| Formula | Space group | System | Functional | Remark | Maximum zone-center phonon frequency (no LO-TO splitting) [cm⁻¹] |
|---|---|---|---|---|---|
| Al₂Ga₂In₃P₇ | R3m, rhombohedral | - | r2SCAN | without LO-TO splitting | 463 |
| Ti2RhPtGa2 | P-6m2 | +1.6% biaxial strain in the (0001) plane | SevenNet-l3i5 (machine-learned potential) | without LO-TO splitting | 219 |